Formula	Symmetry	Case	Method	Remark	Result
Sr-W co-doped m-HfO2 (P21/c), 6.25 cat% Sr and 6.25 cat% W	-	σ = 0, single SQS configuration, Hf28Sr2W2O64	DFT-LDA	not checked against measurements	mean electronic dielectric constant 5.13
diamond cubic Si	Fd-3m	Ge(Si)–Te(Si) center, charge +1, spin 1/2, about C3v symmetry, nucleus: Si with 4 Si at 2.35 to 2.36 Å, 10.06 Å from the atom with the most spin, mean of 3 alike	DD-PBE0 on HSE06 geometries	probably depends on the cell's size; sensitive to the k-mesh	spin density integrated over the atom's Voronoi cell 0.005 electrons
RuO2	P42/mnm	rutile-type, pulled along [001] with all other stress components at zero	r2SCAN meta-GGA	-	frequency of the softest non-translational phonon mode in a small supercell under 10% tensile strain (negative values denote imaginary modes) 1.31 THz; frequency of the softest non-translational phonon mode in a small supercell under 12.5% tensile strain (negative values denote imaginary modes) 1.15 THz
aqueous conversion of [Ce(C2H6O7P2)(OH)(H2O)5]⁺ (dodecahedral, singlet, ligand bound by 2 phosphoryl O, protonated at alcohol O and phosphoryl O ×2) to [Ce(C2H6O7P2)(OH)(H2O)4]⁺ (capped trigonal prismatic, singlet, ligand bound by 2 phosphoryl O, protonated at alcohol O and phosphoryl O ×2)	-	balanced by liquid water; ligand, in any protonation state: 1-hydroxyethane-1,1-diphosphonate	r2SCAN-D4/SMD//B3LYP-D4 with no outer waters	not checked against measurements	standard Gibbs free energy change at 25 °C 12.2 kJ mol⁻¹
OH-terminated amorphous SiO2 (4.1 OH nm⁻²)	-	band of the umbrella of CH3 bonded to C (mixed with the wag of CH2 bonded to C and N; 2 modes per cell) at the reacting site before the step O-H* + (O)2Hf(NEtMe)2* → (O)3Hf(NEtMe)* + HNEtMe (earlier: Hf(NEtMe)4 binds at O-H and loses NEtMe as HNEtMe, then the grafted group loses NEtMe as HNEtMe to another O-H), lateral cell size 1.5 nm²	DFT (PBEsol)	such values missed their lab check in r2SCAN+rVV10; one small patch, and a learned potential made the glass	intensity-weighted ⟨ν̃_harm⟩ 1331 cm-1
O-covered Pt(111) (0.25 ML, fcc sites, 2×2)	-	C atom (in C5H4N; bonded to H and 2 C; 3.1 Å above the adsorbate-free surface's top heavy atom; one of 2 alike) of reacted pyridine (split into C5H4N (on O and Pt) and H (on Pt)), adsorbed at an areal density of 0.94/nm²	r2SCAN+rVV10	other products may be lower	interatomic distance between bonded C and H atoms 1.08 Å; length of the shortest carbon–carbon bond 1.37 Å; longest C-C bond distance 1.40 Å
the reaction CH3CH(CH3)OH* → CH3CH(CH2)OH* + H* on Ru(0001) precovered with 2.5 acac per nm²	-	1.59 nm² cell, acac: acetylacetonate	rev-vdW-DF2	this method missed its lab check on clean surfaces' barriers; any barrier to entering the layer is left out	saddle-point energy with respect to the gaseous reactant 0.06 eV
B_Si + H near the Si4O5N2/Si(001) interface	-	Si side of interface 1, d = 3.5 Å	HISS	one site in one model; not checked against measurements	ΔE_rxn for passivation (ref. molecular H2, EF at Si midgap, neg. = exothermic) 0.02 eV